First-principles data

With r2SCAN+rVV10, we obtain for EtCOOH adsorbed on amorphous SiO2 with 2.1 OSiMe3 and 2.1 OH per nm² (non-dissociative adsorption, θ = 0.69 nm⁻²) (remark: distant slab atoms move, so it may depend on the cell's size; one small patch, and a learned potential made the glass; the surface is metastable, as it has a lower form; at best metastable, as a reacted form is lower in r2SCAN+rVV10) an O-H(surf)···O hydrogen bond length (shortest, H···O) of 1.77 Å, a maximum adsorption-induced C–O bond length change of -0.028 Å and a maximum adsorption-induced O–H bond length change of 0.014 Å. Calculations on NEt3 adsorbed on amorphous Si3N4 with 4.3 NH2 and 4.3 NH per nm² (non-dissociative adsorption, θ = 0.86 nm⁻²) with r2SCAN+rVV10 (remark: one small patch, and a learned potential made the glass; the surface is metastable, as it has a lower form) yield a N-H(surf)···N hydrogen bond length (shortest, H···N) of 2.06 Å and a maximum adsorption-induced C–H bond length change of -0.013 Å.